Computed values

We ran DFT-r2SCAN on neutral carbon on the silicon site (C_{Si}) in hexagonal Ti3C2Si in P6_3/mmc, no. 194 (48-site supercell, all Δμ = 0 relative to the elemental phases) (remark: doubtful: it includes the strain energy of another functional's geometry) and found that its energy of formation is 2.5 eV. When the (010) surface of Si2N2O in Cmc21 (8.3 Å film) is calculated with DFT (LDA), the CBM depth below vacuum is 4.0 eV. When hexagonal close-packed Zn(11-20) surface (9.2-Å-thick slab) is calculated with PBE+D4, the workfunction is 4.2 eV. As measured, Zn (hcp, P63/mmc) has a work function of 4.3 eV. We ran PET-OMat-S (machine-learned potential) on CrB-type BaPb(001) surface in Cmcm, no. 63 (12.0-Å-thick slab) and found that its surface energy is 0.4 J/m^2.